Simulation summary

An O atom (bonded to 1 In and 3 Zn; 3.39 Å from the defect) at an O vacancy holding one H (charge +1; as H on metal; the missing O was bonded to 1 In, 1 Ga and 2 Zn; nearest metals Zn at 2.0 Å, Zn at 2.0 Å, In at 2.5 Å, Ga at 2.9 Å and Ga at 3.2 Å) in amorphous In-Ga-Zn oxide (In:Ga:Zn = 3:1:2) was studied in r2SCAN meta-GGA (remark: such values missed their lab check; a learned potential made the glass), where its C_Q(¹⁷O) equals 2.21 MHz and its quadrupole asymmetry parameter η equals 0.65.
An O atom (neighbours Ga at 1.87 Å (which has 4 O), Zn at 2.07 Å (5 O), Zn at 2.10 Å (4 O), In at 2.36 Å (5 O); 3.22 Å from the defect) at an O vacancy holding two H (charge 0; as two H on metals; the missing O was bonded to 3 In and 1 Ga; nearest metals Ga at 1.9 Å, In at 2.3 Å, In at 2.6 Å, In at 2.6 Å and Ga at 3.3 Å) in amorphous 2:1:2 indium-gallium-zinc oxide was studied in HSE06 on r²SCAN geometries (remark: such values missed their lab check; a learned potential made the glass), where its C_Q(¹⁷O) equals 3.61 MHz and its quadrupole asymmetry parameter η equals 0.51.
Within r2SCAN meta-GGA, an O atom (of a hydroxyl; neighbours Ga at 1.96 Å (which has 5 O), In at 2.26 Å (6 O); H at 0.993 Å; 0.99 Å from the defect) at interstitial H (charge -1; as a hydroxyl; nearest metals Ga at 2.6 Å, In at 2.7 Å, In at 2.8 Å, In at 2.9 Å and Zn at 2.9 Å) in amorphous In-Ga-Zn oxide (In:Ga:Zn = 1:4:1) (remark: such values missed their lab check; a learned potential made the glass; metals trap two of the electrons, and in HSE06 such forms are almost never as stable as charge +1; includes a lasting rearrangement of the glass) is found to have a C_Q(¹⁷O) of -4.57 MHz and a quadrupole asymmetry parameter η of 0.29.
An O atom (bonded to 2 In and 1 Ga at 1.86 to 2.10 Å) in amorphous In-Ga-Zn oxide (In:Ga:Zn = 4:2:3) (defect-free, quenched sample 3) was studied in LAK on r²SCAN geometries (remark: such values missed their lab check; a learned potential made the glass), where its C_Q(¹⁷O) equals 5.87 MHz.